First-principles data

At the hybrid DFT (HSE06) level, Ti on Zr's site next to interstitial F in monoclinic ZrO2 [P21/c] (in its lowest form at each charge) (remark: not checked against measurements) shows a change in defect formation energy at -1.5% volumetric strain under hydrostatic deformation, charge state -1, Fermi level at the VBM of -54 meV, a change in defect formation energy at +1.5% volumetric strain under hydrostatic deformation, charge state -1, Fermi level at the VBM of 67 meV, a ΔE_form (-2% biaxial strain, (001) plane, q = -1, E_F at VBM) of -103 meV, a ΔE_form (+2% biaxial strain, (001) plane, q = -1, E_F at VBM) of 101 meV, a change in defect formation energy at -1% strain under uniaxial stress along [100], charge state -1, Fermi level at the VBM of -43 meV and a change in defect formation energy at +1% strain under uniaxial stress along [100], charge state -1, Fermi level at the VBM of 45 meV.
According to hybrid DFT (HSE06), a pair made of a native nitrogen interstitial and a manganese-for-gallium substitution (N_i–Mn_Ga) in wurtzite GaN [P63mc] (in its lowest form at each charge) (remark: not checked against measurements) has a formation energy relative to the unstrained crystal at -1.5% hydrostatic volume strain, defect charge 0 of 226 meV, a formation energy relative to the unstrained crystal at +1.5% hydrostatic volume strain, defect charge 0 of -221 meV, a formation energy at -2% (001) biaxial strain relative to the unstrained crystal, q = 0 of 540 meV, a formation energy at +2% (001) biaxial strain relative to the unstrained crystal, q = 0 of -558 meV, a change in defect formation energy at -1% strain under uniaxial stress along [100] for charge state 0, most favorable orientation of 18 meV and a change in defect formation energy at +1% strain under uniaxial stress along [100] for charge state 0, most favorable orientation of -131 meV.
At the hybrid DFT (HSE06) level, a pair made of a zinc-for-aluminum substitution and a germanium-for-aluminum substitution (ZnAl–GeAl) in alpha-Al2O3 (in its lowest form at each charge) (remark: the supercell may bias an open shell's anisotropy; not checked against measurements) shows a change in defect formation energy at -1.5% volumetric strain under hydrostatic deformation, charge state +1, Fermi level at the VBM of 145 meV, a change in defect formation energy at +1.5% volumetric strain under hydrostatic deformation, charge state +1, Fermi level at the VBM of -141 meV, a ΔE_form (-2% biaxial strain, (001) plane, q = +1, E_F at VBM) of 366 meV, a ΔE_form (+2% biaxial strain, (001) plane, q = +1, E_F at VBM) of -162 meV, an E_form(ε = -1%) − E_form(ε = 0), uniaxial σ ∥ [100], q = +1, E_F = E_V, lowest-energy orientation of 45 meV and an E_form(ε = +1%) − E_form(ε = 0), uniaxial σ ∥ [100], q = +1, E_F = E_V, lowest-energy orientation of -51 meV.
According to hybrid DFT (HSE06), a pair made of a lutetium-for-hafnium substitution and a fluorine-for-oxygen substitution (LuHf–FO) in m-HfO2 (in its lowest form at each charge) (remark: the supercell may bias an open shell's anisotropy; not checked against measurements) has a change in defect formation energy at -1.5% volumetric strain under hydrostatic deformation, charge state +1, Fermi level at the VBM of 80 meV, a change in defect formation energy at +1.5% volumetric strain under hydrostatic deformation, charge state +1, Fermi level at the VBM of -105 meV, a ΔE_form (-2% biaxial strain, (001) plane, q = +1, E_F at VBM) of 117 meV, a ΔE_form (+2% biaxial strain, (001) plane, q = +1, E_F at VBM) of -185 meV, a change in defect formation energy at -1% strain under uniaxial stress along [100], charge state +1, Fermi level at the VBM of 13 meV and a change in defect formation energy at +1% strain under uniaxial stress along [100], charge state +1, Fermi level at the VBM of -22 meV.
According to hybrid DFT (HSE06), a pair made of a phosphorus-for-silicon substitution and a phosphorus-for-silicon substitution (PSi–PSi) in HfO4Si [I41/amd] (in its lowest form at each charge) (remark: not checked against measurements) has a formation energy relative to the unstrained crystal at -1.5% hydrostatic volume strain, defect charge 0 of 54 meV, a formation energy relative to the unstrained crystal at +1.5% hydrostatic volume strain, defect charge 0 of -68 meV, a formation energy at -2% (001) biaxial strain relative to the unstrained crystal, q = 0 of 1 meV, a formation energy at +2% (001) biaxial strain relative to the unstrained crystal, q = 0 of -80 meV, a change in defect formation energy at -1% strain under uniaxial stress along [100] for charge state 0, most favorable orientation of 0 meV and a change in defect formation energy at +1% strain under uniaxial stress along [100] for charge state 0, most favorable orientation of -12 meV.
According to hybrid DFT (HSE06), a pair made of a vacant indium site and a magnesium-for-indium substitution (VIn–MgIn) in bixbyite In2O3 (in its lowest form at each charge) (remark: the supercell may bias an open shell's anisotropy; not checked against measurements) has a change in defect formation energy at -1.5% volumetric strain under hydrostatic deformation, charge state -1, Fermi level at the VBM of -36 meV, a change in defect formation energy at +1.5% volumetric strain under hydrostatic deformation, charge state -1, Fermi level at the VBM of 10 meV, a strain-induced change in formation energy of the defect in charge state -1 with the Fermi level at the valence band maximum, most favourable orientation, (001) biaxial strain of -2% of -214 meV, a strain-induced change in formation energy of the defect in charge state -1 with the Fermi level at the valence band maximum, most favourable orientation, (001) biaxial strain of +2% of -162 meV, an E_form(ε = -1%) − E_form(ε = 0), uniaxial σ ∥ [110], q = -1, E_F = E_V, lowest-energy orientation of -91 meV and an E_form(ε = +1%) − E_form(ε = 0), uniaxial σ ∥ [110], q = -1, E_F = E_V, lowest-energy orientation of -49 meV.
At the hybrid DFT (HSE06) level, a pair made of a lithium-for-aluminum substitution and a hafnium-for-aluminum substitution (LiAl–HfAl) in wurtzite AlN [P63mc] (in its lowest form at each charge) (remark: not checked against measurements) shows a formation energy relative to the unstrained crystal at -1.5% hydrostatic volume strain, defect charge 0 of 206 meV, a formation energy relative to the unstrained crystal at +1.5% hydrostatic volume strain, defect charge 0 of -208 meV, a formation energy at -2% (001) biaxial strain relative to the unstrained crystal, q = 0 of 573 meV, a formation energy at +2% (001) biaxial strain relative to the unstrained crystal, q = 0 of -668 meV, a change in defect formation energy at -1% strain under uniaxial stress along [100] for charge state 0, most favorable orientation of 93 meV and a change in defect formation energy at +1% strain under uniaxial stress along [100] for charge state 0, most favorable orientation of -126 meV.
According to hybrid DFT (HSE06), a pair made of a vacant oxygen site and a zinc-for-tin substitution (VO–ZnSn) in tetragonal rutile O2Sn (in its lowest form at each charge) (remark: not checked against measurements) has a change in defect formation energy at -1.5% volumetric strain under hydrostatic deformation, charge state +2, Fermi level at the VBM of 39 meV, a change in defect formation energy at +1.5% volumetric strain under hydrostatic deformation, charge state +2, Fermi level at the VBM of -62 meV, a ΔE_form (-2% biaxial strain, (001) plane, q = +2, E_F at VBM) of -141 meV, a ΔE_form (+2% biaxial strain, (001) plane, q = +2, E_F at VBM) of -15 meV, an E_form(ε = -1%) − E_form(ε = 0), uniaxial σ ∥ [100], q = +2, E_F = E_V, lowest-energy orientation of -47 meV and an E_form(ε = +1%) − E_form(ε = 0), uniaxial σ ∥ [100], q = +2, E_F = E_V, lowest-energy orientation of -35 meV.